## dissociation of adsorbed Ni(CH$_{2}$CHCH$_{2}$)$_{2}$ into adsorbed Ni(CH$_{2}$CHCH$_{2}$) and CH$_{2}$CHCH$_{2}$ on the Ni/Si-terminated NiSi(111) surface bearing 2.6 H atoms per nm², lateral cell area: 1.16 nm²
rev-vdW-DF2 results
remark: the layer rearranges into a higher form than its reference, and a lower one may exist
nickel-carbon distance in the activated complex (bond being broken): 2.22 Å
imaginary frequency of the transition state (magnitude, rigid slab): 124 1/cm
transition-state net Bader charge of the adsorbate: -1.27 e
zero-point energy correction to the forward activation energy: -0.05 eV

## monoclinic zirconia (space group P2$_{1}$/c), Cl$_\text{O}$-La$_\text{Zr}$ pair, lowest-energy structure taken separately for each charge
r2SCAN meta-GGA results
remark: not checked against measurements
lowest principal elastic dipole moment at charge 0 (positive sign: defect expands the lattice): 9.0 eV
P$_{2}$ (q = 0), elastic dipole tensor eigenvalue with P$_{1}$ ≤ P$_{2}$ ≤ P$_{3}$ (positive for expansion): 22.7 eV
elastic dipole tensor, max. principal value (q = 0, > 0 for expansion): 37.7 eV

## O$_{2}$ adsorbate on the clean (100) surface of nickel, coverage 1.04 × 10¹⁴ cm⁻², molecular state
r²SCAN+rVV10 results
remark: this method missed its lab check; at best metastable, as a reacted form is lower in r2SCAN+rVV10
adsorption energy (negative if bound): -1.15 eV

## substitutional indium on an nickel site in a-Ni$_{50}$Zr$_{50}$, unweighted average over sites
r2SCAN meta-GGA results
remark: not checked against measurements; a learned potential made the glass; only 2 sites gave a value
ΔE$_{sub}$, reference: bulk In, bulk Ni: 1.02 eV

## amorphous gallium zinc oxide with an atomic Ga:Zn ratio of 5:1, O atom (bonded to 3 Ga; 3.24 Å from the defect) at an O vacancy (charge 0; the missing O was bonded to 2 Ga and 1 Zn; nearest metals Ga at 1.6 Å, Ga at 1.6 Å, Zn at 2.3 Å, Ga at 2.9 Å and Ga at 3.2 Å)
r2SCAN meta-GGA results
remark: not checked against measurements; a learned potential made the glass; with the core hole its sign may differ
initial-state ΔBE(O 1s) vs. the O mean in the defect-free film: -0.21 eV
O 1s BE shift (initial state only, same atom, defective minus pristine): -0.23 eV

## ordered Hf$_{0.5}$Zr$_{0.5}$O$_{2}$ (space group Pc), N$_\text{O}$-Sc$_\text{Hf}$ pair, ordered phase of the alloy, minimum-energy defect configuration at each q
HSE06 hybrid DFT results
remark: the supercell may bias an open shell's anisotropy; not checked against measurements
lowest principal value of the elastic dipole tensor for q = +1, E$_{F}$ = E$_{VBM}$ (positive = expansive): 0.5 eV
P$_{2}$ (principal elastic dipole components ordered P$_{1}$ ≤ P$_{2}$ ≤ P$_{3}$, positive = expansive), q = +1, E$_{F}$ = E$_{VBM}$: 6.5 eV
maximum eigenvalue of the elastic dipole tensor P$_{ij}$ for q = +1 and E$_{F}$ = E$_{VBM}$ (positive = expansive): 12.0 eV

## amorphous gallium zinc oxide with an atomic Ga:Zn ratio of 2:1, Ga atom (with a share of the trapped electrons; neighbours O at 1.87, 1.89 and 1.92 Å; nearest metal Zn at 2.31 Å; 4.15 Å from the defect) at interstitial H (charge -1; as a hydroxyl; nearest metals Zn at 2.2 Å, Zn at 2.5 Å, Ga at 2.5 Å, Ga at 2.7 Å and Ga at 2.7 Å)
HSE06 ΔSCF on r²SCAN geometries results
remark: not checked against measurements; a learned potential made the glass; the structure isn't a minimum in HSE06; metals trap two of the electrons; includes a lasting rearrangement of the glass; without the cell's charged background, about 0.2 eV higher per unit of positive charge
Ga 2p chemical shift in binding energy, referenced to the average of all Ga sites in the defect-free film: -1.13 eV

## hexagonal lanthanum oxide (space group P$\bar{3}$m1), point defect Zr$_\text{La}$, charge state -1
r2SCAN meta-GGA results
La Bader charge (mean of 2 atoms, 4.0 Å from defect centre): 2.08 e

## ordered Sc$_{0.125}$Al$_{0.875}$N (space group Cm), point defect Pt$_\text{Sc}$, chemically ordered alloy
G0W0@r²SCAN + r²SCAN relaxation energies results
remark: spin-orbit coupling matters here, and is left out; less sure for a partly filled d or f shell; an unsure finite-size correction; the carriers may be the host's own; a charge may not be stable; the host's gap may be too narrow; not converged with the cell's size; not checked against measurements
transition level ε(+3/+2) measured from the VBM: 0.45 eV

## gas-phase formation of Ni(CH$_{3}$O)$_{2}$ and HCl from Ni(CH$_{3}$O)Cl and CH$_{3}$OH by protonolysis
ωB97X-D3(BJ) results
newly formed Ni–O bond distance in product 1: 1.71 Å
MBO(Ni–O) for the new bond in the first product: 1.00
net atomic charge of Ni in the first product by Hirshfeld partitioning: 0.43 e
H-Cl distance (new bond, second product): 1.28 Å
Mayer bond order between the newly bonded H and Cl atoms in the second product: 0.99

## interstitial F atom at the TiN(111)/C54-TiSi$_{2}$(001) coincidence interface with N termination on the TiN side, a single solute atom per 1.38 nm², 7:19 in-plane cell ratio, misoriented by 4.2°, TiN strained -3.1%/-3.6%, shortest axis taken as a and longest as c
r2SCAN meta-GGA results
remark: not checked against measurements; an idealized interface, with no sites tried inside the TiN; on the faces it's nearly two separate defects; the fracture surfaces are metastable; may depend strongly on the coverage; the host has moments that may be an artifact; the conductor would break within itself first
surface segregation energy of an interstitial solute from bulk TiSi$_{2}$ onto the TiSi$_{2}$ fracture surface (< 0 when bound): -5.58 eV

## amorphous In-Ga oxide (In:Ga = 1:1), O atom (bonded to 1 In and 2 Ga at 1.94 to 2.04 Å), defect-free, quenched sample 7
r²SCAN with semicore states results
remark: such values missed their lab check; a learned potential made the glass
C_Q(¹⁷O): 5.71 MHz

## Cu(111) (clean), band of the bend of CH bonded to two C (mixed with the C-C stretch of CH bonded to two C; the highest in wavenumber of 8 such; 2 modes per cell) at the reacting site after the step aniline → NHPh* + H* (aniline dissociates at a bond to H), A$_{cell}$ = 0.9 nm²
r²SCAN+rVV10 results
remark: not checked against measurements; the product may have lower forms
IR intensity per cell with the field normal to the surface: 3.2 km/mol

## monoclinic hafnium oxide (space group P2$_{1}$/c), point defect Te$_\text{O}$, charge +1, spin 1/2, on the O site with 3 Hf at a mean 2.08 Å, about C1 symmetry, nucleus: Te with 2 O at 2.43 to 2.63 Å and 4 Hf at 2.58 to 2.93 Å, part of the defect and with the most spin
HSE06 hybrid DFT results
remark: this charge is never the stable one
N↑ − N↓ in the atom's Voronoi cell: 0.469 electrons
s-orbital spin population in the atom's PAW sphere: 0.012 electrons
p contribution to the site's PAW-sphere spin magnetisation: 0.433 electrons
N$_{d}$↑ − N$_{d}$↓ in the atom's PAW sphere: 0.019 electrons

## RhH(CO)4 adsorbed on Rh(111) precovered with 7.9 CO per nm², 1.01 nm² cell
r²SCAN+rVV10//rev-vdW-DF2 results
remark: the same calculation in rev-vdW-DF2 missed its lab check on clean surfaces; a bond is so stretched that an adsorbate may be little more than its pieces; a ligand is bound by another atom than usual; a pose with a barely broken bond is lower; an adsorbed state may be short-lived; it may split as it lands; the slab's lower magnetic state isn't used
adsorption energy difference from the bare surface (positive if weaker): 1.09 eV

## a-Si$_{3}$N$_{4}$ (NH$_{2}$ areal density = 4.3 nm⁻², NH areal density = 4.3 nm⁻²), etch step (*N)2Si(OH)2 + H2O(g) → (*N)Si(OH)3 + *NH (H2O breaking the Si-N back bond; once the site has reacted with 1 H2O), fourfold-coordinated Si, initially 1.65/1.66 Å from its O neighbors and 1.74/1.74 Å from its N neighbors, 1.74 Å bond dissociates, 1.16 nm² simulation cell
RPBE//r²SCAN+rVV10 results
remark: not checked against measurements; its edge-sharing tetrahedra may be unusually reactive; one patch of a glass that a learned potential made; one site of one small amorphous model; the surface is metastable, as it has a lower form
energy of reaction (infinitely separated reactants to product): -0.04 eV